pristine (001) facet of m-HfO<sub>2</sub>, surface Hf atom (bonded to 4 O, and to C of the adsorbate; 0.8 Å below the adsorbate-free surface's top heavy atom) beside reacted AlEt3 (split into C4H10Al (on Hf and O) and C2H5 (on Hf)), surface concentration Γ = 0.95 nm⁻²; PBEsol ΔSCF on r2SCAN+rVV10 geometries (remark: its lab check passed, but had no case like this; the surface is metastable, as it has a lower form; other products may be lower; less sure for a transition metal in a compound); Hf 4f7/2 core-level shift with respect to the substrate line -0.27 eV